First-principles data

crystal	symmetry	case	theory	remark	absorption onset (α = 1 μm⁻¹) [eV]
CsAuO₂	Cmcm, #63	-	r2SCAN+rVV10 with independent particles and r2SCAN+rVV10's gap, where absorption reaches 1 per μm	by direct transitions alone, 0.96 eV above the indirect gap	2.93
NaTiON	Pmmn, #59	gap: HSE06, wavelength: 589, thickness: 500	r2SCAN with independent particles and HSE06's gap, where absorption reaches 1 per μm	-	1.49
POBr₉	P2₁/m, #11	-	an independent-particle absorption spectrum (r2SCAN+D4, shifted to HSE06's gap)	by direct transitions alone, 0.11 eV above the indirect gap	2.86
Li₂CuNbS₄	P4̄2m, #111	-	r2SCAN with independent particles and HSE06's gap, where absorption reaches 1 per μm	by direct transitions alone, 0.33 eV above the indirect gap	3.39
K₃Au₃Sb₂	R3̄m, #166	-	r2SCAN+rVV10 with independent particles and r2SCAN+rVV10's gap, where absorption reaches 1 per μm	-	1.14
AlPSe₄	I222, #23	-	r2SCAN+rVV10 with independent particles and HSE06's gap, where absorption reaches 1 per μm	by direct transitions alone, 0.68 eV above the indirect gap	2.89
LiYSe₂	Cm, #8	gap: HSE06, wavelength: 589, thickness: 500	r2SCAN with independent particles and HSE06's gap, where absorption reaches 1 per μm	by direct transitions alone, 1.68 eV above the indirect gap	2.75
HgSnF₆	R3̄, #148	-	r2SCAN with independent particles and HSE06's gap, where absorption reaches 1 per μm	1.01 eV above the gap	5.52
ordered In₀.₅Ga₀.₅S	R3m, #160	-	r2SCAN+rVV10 with independent particles and HSE06's gap, where absorption reaches 1 per μm	-	1.99
HgAsO3	P-31m	-	r2SCAN with independent particles and HSE06's gap, where absorption reaches 1 per μm	by direct transitions alone, 0.36 eV above the indirect gap	2.89
Sc2(CN2)3	P63/mcm	gap: HSE06, wavelength: 589, thickness: 500	r2SCAN with independent particles and HSE06's gap, where absorption reaches 1 per μm	by direct transitions alone, 0.19 eV above the indirect gap	4.04
Cs₃Ge₂Br₉	P3m1, #156	-	r2SCAN+rVV10 with independent particles and HSE06's gap, where absorption reaches 1 per μm	by direct transitions alone, 0.32 eV above the indirect gap	1.50
cadmium chloride	R3̄m, #166	-	r2SCAN+rVV10 with independent particles and HSE06's gap, where absorption reaches 1 per μm	by direct transitions alone, 0.25 eV above the indirect gap	5.17
CsBrF	I4/mmm, #139	-	r2SCAN+rVV10 with independent particles and HSE06's gap, where absorption reaches 1 per μm	by direct transitions alone, 0.36 eV above the indirect gap	4.21
ZnHfN₂	P3m1, #156	gap: HSE06, wavelength: 589, thickness: 500	r2SCAN with independent particles and HSE06's gap, where absorption reaches 1 per μm	by direct transitions alone, 0.41 eV above the indirect gap	3.77
Li3S2	P-3m1	gap: HSE06, wavelength: 350, thickness: 500	r2SCAN with independent particles and HSE06's gap, where absorption reaches 1 per μm	1.33 eV above the gap	4.15